LiAuSn [P6₃/mmc], r2SCAN-relaxed structure
functional: r²SCAN + Boltzmann transport with a constant mean free path
remark: this method missed its lab check
apparent carrier density 1/(e·abs(⟨RH⟩)) at 295 K: 3.05 ×10²² cm⁻³
Hall mobility per nm of mean free path at 295 K: 1.54 cm²/Vs

YBi₂Cu₂O₄Se₂ [I4/mmm], r2SCAN-relaxed structure
functional: r²SCAN + Boltzmann transport with a constant mean free path
remark: this method missed its lab check; so anisotropic that a polycrystal's value can lie far from the mean; numerically unsure, as it hardly conducts in one direction
apparent carrier density 1/(e·abs(⟨RH⟩)) at 295 K: 1.82 ×10²² cm⁻³

L12 YPd₃ [Pm3̄m], r2SCAN-relaxed structure
functional: PBEsol + Boltzmann transport with a constant mean free path
remark: the same calculation in r2SCAN missed its lab check
apparent carrier density 1/(e·abs(⟨RH⟩)) at 295 K: 2.00 ×10²² cm⁻³
Hall mobility per nm of mean free path at 295 K: 2.15 cm²/Vs

LiZrSe₂ [P3̄m1], r2SCAN-relaxed structure
functional: r²SCAN + Boltzmann transport with a constant mean free path
remark: this method missed its lab check; the lattice has imaginary phonons at 295 K in one or more functionals; so anisotropic that a polycrystal's value can lie far from the mean
apparent carrier density 1/(e·abs(⟨RH⟩)) at 295 K: 2.30 ×10²² cm⁻³
Hall mobility per nm of mean free path at 295 K: 1.53 cm²/Vs

L21 ScPt₂Sn, r2SCAN-relaxed structure
functional: r²SCAN + spin-orbit coupling + Boltzmann transport with a constant mean free path
remark: the same calculation in r2SCAN missed its lab check; the lattice has imaginary phonons at 295 K in one or more functionals
apparent carrier density 1/(e·abs(⟨RH⟩)) at 295 K: 93.5 ×10²² cm⁻³
Hall mobility per nm of mean free path at 295 K: 0.0624 cm²/Vs

TaPtTe₅ [Cmcm], r2SCAN-relaxed structure, a < b < c
functional: r²SCAN + Boltzmann transport with a constant mean free path
remark: this method missed its lab check; without dispersion, so weakly bound layers or chains may lie too far apart; so anisotropic that a polycrystal's value can lie far from the mean; numerically unsure, as it hardly conducts in one direction
apparent carrier density 1/(e·abs(⟨RH⟩)) at 295 K: 0.271 ×10²² cm⁻³

Zr₅Al₃C [P6₃/mcm], r2SCAN-relaxed structure
functional: r²SCAN + Boltzmann transport with a constant mean free path
remark: this method missed its lab check; the bands' parts of the mean Hall coefficient nearly cancel, so unequal scattering could change even its sign; so anisotropic that a polycrystal's value can lie far from the mean
apparent carrier density 1/(e·abs(⟨RH⟩)) at 295 K: 3.27 ×10²² cm⁻³
Hall mobility per nm of mean free path at 295 K: 1.19 cm²/Vs

LaAuSb₂ [P4/nmm], r2SCAN-relaxed structure
functional: r²SCAN + spin-orbit coupling + Boltzmann transport with a constant mean free path
remark: the same calculation in r2SCAN missed its lab check; without dispersion, so weakly bound layers or chains may lie too far apart; the mean Hall coefficient's sign depends on the scattering that is assumed; so anisotropic that a polycrystal's value can lie far from the mean
apparent carrier density 1/(e·abs(⟨RH⟩)) at 295 K: 2.18 ×10²² cm⁻³
Hall mobility per nm of mean free path at 295 K: 1.08 cm²/Vs